Cd3PBi (P3m1, #156), at 2 GPa
functional: DFT (PBE)
average DOS within approximately ±0.2 eV of the Fermi level: 0.310 states/eV per atom

PbSi3C4 (R3m, #160)
functional: DFT (PBEsol)
average DOS within approximately ±0.2 eV of the Fermi level: 0.291 states/eV per atom

L12 MnPt3 (Pm-3m, #221), at 3 GPa
functional: r2SCAN meta-GGA
average DOS within approximately ±0.2 eV of the Fermi level: 0.701 states/eV per atom
mean carrier speed at the Fermi energy: 4.812 10⁵ m/s
spin polarisation in the vicinity of the Fermi level: 21.68 %
maximum atom-resolved spin moment: 4.028 μB
measured: MnPt3 (Pm-3m) at ambient pressure: ordered moment = 3.6 μB (for Mn)

Sb2Se2Te (R3m), on the lattice of Ga2Se2Te
functional: DFT-LDA
average DOS within approximately ±0.2 eV of the Fermi level: 0.224 states/eV per atom

Mo2Ti2Si3Ge (Pm, #6)
functional: r2SCAN meta-GGA
average DOS within approximately ±0.2 eV of the Fermi level: 0.448 states/eV per atom

LaGdH6 (R-3m, #166)
functional: DFT (PBE)
remark: doubtful
average DOS within approximately ±0.2 eV of the Fermi level: 0.135 states/eV per atom
spin polarisation in the vicinity of the Fermi level: -86.59 %

MoIr (P-3m1)
functional: DFT (PBEsol)
average DOS within approximately ±0.2 eV of the Fermi level: 0.945 states/eV per atom

VPtNi (Imm2, #44), uniaxial ε_[100] = +2%, ε⊥ = 0
functional: DFT-LDA
average DOS within approximately ±0.2 eV of the Fermi level: 0.847 states/eV per atom
mean carrier speed at the Fermi energy: 3.370 10⁵ m/s

Si4CSn3 (Pm, #6), at 0.5 GPa
functional: DFT-LDA
remark: doubtful: the k-mesh, or the interpolation on it, may be too coarse
average DOS within approximately ±0.2 eV of the Fermi level: 0.212 states/eV per atom

ZrNb3C4 (R-3m, #166), +3% isotropic strain within the (0001) plane
functional: DFT (PBEsol)
average DOS within approximately ±0.2 eV of the Fermi level: 0.361 states/eV per atom

face-centered cubic Pt
functional: DFT (PBEsol)
average DOS within approximately ±0.2 eV of the Fermi level: 1.793 states/eV per atom
mean carrier speed at the Fermi energy: 4.345 10⁵ m/s
G_VRH: 65.61 GPa
Young's modulus E in the Hill approximation: 183.1 GPa
C11: 358.5 GPa
C12: 256.5 GPa
measured: shear modulus = 61 GPa (polycrystal, 291 K, pure, cast), Young's modulus = 171 GPa (fcc, 293 K, static), C11 = 347 GPa (cubic, single crystal, 298 K), C12 = 251 GPa (cubic, single crystal, 298 K)

HfSi4C3Ge2 (I-4m2), -3% uniaxial strain along [001], other dimensions held
functional: DFT (PBEsol)
average DOS within approximately ±0.2 eV of the Fermi level: 0.282 states/eV per atom
axial stress under uniaxial loading (tensile positive): -6.878 GPa